DFT results

Q: What does DFT (LDA) give for the (100) face of ordered Ta0.25Nb0.75N (space group Imm2, orthorhombic) (thickness t = 5.9 Å)?
A: The calculated energy band gap is 0.00 eV.